Computed values

forward reaction of the aqueous equilibrium Si(CH3)3(OSi(OH)3) + NH2OH ⇌ Si(CH3)3(ONH2) + Si(OH)4, undissociated solutes at 1 mol L⁻¹ in pure water, no explicit solvent molecules by DLPNO-CCSD(T)/CBS//B3LYP-D4 plus ωB97M-V/SMD solvation (remark: checked against only a few measurements) => Gibbs energy of reaction at 25 °C 15.9 kJ/mol
cubic AlNi (Pm-3m), free-standing [100] nanowire (d = 0.46 nm), modeled as a periodic Al2Ni2 cell of 4 atoms by PBEsol on rescaled r²SCAN geometries (remark: the relaxation wasn't fully converged; its moments gain little, and may vanish with more k-points) => density of states at the Fermi level 1.16 states/(eV atom)
the reaction BH2F* → BHF* + H* on W(110) by harmonic transition-state theory on r²SCAN+rVV10//rev-vdW-DF2 (remark: the same calculation in rev-vdW-DF2 missed its lab check on barriers) => log10 of the forward rate constant in s⁻¹ (200 °C) 13.0, log10 of the forward rate constant in s⁻¹ (300 °C) 13.1, log10 of the forward rate constant in s⁻¹ (400 °C) 13.1, log10 of the backward rate constant in s⁻¹ (300 °C, per site at unit coverages) 7.8, log10 of the reaction probability per collision from the gas (300 °C) 0.0
amorphous In-Ga-Zn oxide (In:Ga:Zn = 1:3:2), Zn atom (bonded to 4 O; 3.38 Å from the defect) at an O vacancy holding one H (charge +1; as H on metal; the missing O was bonded to 1 In, 1 Ga and 1 Zn; nearest metals Zn at 1.7 Å, Ga at 2.0 Å, In at 2.6 Å, Ga at 3.1 Å and Ga at 3.2 Å) by LAK on r²SCAN geometries (remark: such values missed their lab check; a learned potential made the glass) => quadrupole coupling C_Q of ⁶⁷Zn 12.5 MHz
the aqueous cleavage of the Si-N bond of Si(NHSiH3)2(NH2)-NH2 (a cluster model of silicon nitride) by OH⁻, 3 further explicit waters, etchant at 1 mol/L, associative path by ωB97M-V/SMD//B3LYP-D4 (remark: this method missed its lab check) => Gibbs energy of the reactant complex relative to the separated reactants (25 °C) 30.2 kJ/mol, Gibbs energy of the first transition state relative to the separated reactants (Si-O forms, 25 °C) 59.1 kJ/mol, Gibbs energy of the first intermediate relative to the separated reactants (adduct, 25 °C) 39.8 kJ/mol, Gibbs energy of the second intermediate relative to the separated reactants (adduct, 25 °C) 13.8 kJ/mol, Gibbs energy of the product complex relative to the separated reactants (25 °C) -40.2 kJ/mol
amorphous In2O3, O atom (neighbours In at 2.12 Å (which has 4 O), In at 2.16 Å (5 O), In at 2.19 Å (5 O), In at 2.55 Å (5 O); 2.62 Å from the defect) at interstitial H (charge -1; as H on metal; nearest metals In at 1.8 Å, In at 2.0 Å, In at 2.8 Å, In at 3.2 Å and In at 3.3 Å) by HSE06 ΔSCF on r²SCAN geometries (remark: not checked against measurements; a learned potential made the glass; usually not the lowest form at this charge; without the cell's charged background, about 0.2 eV higher per unit of positive charge) => core-level O 1s binding-energy shift (relative to its element's mean in the defect-free film) -0.23 eV
the gas-phase reaction Sn(tBu)Cl3 → SnCl3 + tBu by PBE0-D3(BJ) => bond dissociation enthalpy at 298 K 240.8 kJ/mol, reaction entropy at 298 K and 1 bar 204 J/(mol K)
isolated neutral Se–Bi diatomic system, most stable electronic state found, E = 0 for the dissociated atoms by scalar-relativistic Hartree-Fock (remark: not checked against measurements) => interaction energy (0.8 Å apart) 651.9 eV, interaction energy (0.9 Å apart) 403.4 eV, interaction energy (1 Å apart) 254.1 eV
Br-loss channel forming SO2⁻ in DEA to gaseous SO2Br by CCSD(T)//ωB97X-D3(BJ) (remark: not checked against measurements) => thermochemical threshold energy at 0 K -1.21 eV
amorphous indium-zinc oxide (1:5 In:Zn), Zn atom (neighbours O at 1.91, 1.95 and 1.96 Å; H at 1.73 Å; nearest metal Zn at 2.97 Å; 1.73 Å from the defect) at interstitial H (charge 0; as H on metal; nearest metals Zn at 1.7 Å, Zn at 1.7 Å, Zn at 2.4 Å, Zn at 2.7 Å and Zn at 2.8 Å) by LAK on r²SCAN geometries (remark: a learned potential made the glass; this form is never the stable one in HSE06) => net s spin on the atom (in its PAW sphere) -0.006 electrons, net p spin on the atom (in its PAW sphere) 0.011 electrons, net d spin on the atom (in its PAW sphere) 0.049 electrons
Mo (Im-3m), free-standing 1.78 nm thick (110) film, 8 atomic layers, with 7.1 F atoms/nm² adsorbed in an ordered layer on the top face by DFT-r2SCAN => density of states at the Fermi level (per atom of the conductor) 0.653 states/(eV atom)
a free-standing (101) film of 5 cation layers cut from tetragonal (P42/nmc) Hf0.5Zr0.5O2, indexed on a 3.6 × 3.6 × 5.2 Å cell, Hf and Zr in alternate planes, with 1 NH3 taken up on each face per 45 Å² cell by one-shot HSE06 on r²SCAN+rVV10 orbitals and geometries (remark: not checked against measurements; it may have no barrier to the lower form; sensitive to the arrangement of H; only metastable; the k-mesh can miss a band edge) => ionisation energy (face with the higher vacuum level) 6.54 eV, ionisation energy (face with the lower vacuum level) 6.35 eV, electron affinity (face with the higher vacuum level) 0.93 eV, electron affinity (face with the lower vacuum level) 0.73 eV, calculated band gap (counting any surface states) 5.62 eV
clean NiSi(010) (Pnma setting, b the shortest axis), Cl atom (bonded to Si, and to Ni of the surface) of intact adsorbed SiMe3Cl, coverage = 0.89/nm2 by PBEsol ΔSCF on r²SCAN+rVV10 geometries (remark: not checked against measurements; the thin slab distorts; the surface is metastable, as it has a lower form; at best metastable, as a reacted form is lower) => core-level Cl 2p3/2 binding-energy shift (relative to Cl bonded to Si in gaseous SiMe3Cl, after adding the adsorbate-free surface's work function) -0.70 eV
the reaction Ti(HI)N* → TiN* + HI* on N/Ti-terminated TiN(100) by rev-vdW-DF2 (remark: this method puts whole depositions too far uphill) => reaction energy (each species adsorbed separately) 0.41 eV
ionizing collision of an electron with a free WOI2 molecule producing WI2 + O⁺ + 2e by B2GP-PLYP-D3(BJ)//ωB97X-D3(BJ) (remark: not checked against measurements) => thermochemical threshold energy at 0 K 21.56 eV
gaseous RuEt, name: ethylruthenium by ωB97X-D3(BJ) (remark: a species has a lower, rearranged form) => zero-point energy 1.725 eV, lowest harmonic wavenumber 174 cm-1, highest harmonic wavenumber 3114 cm-1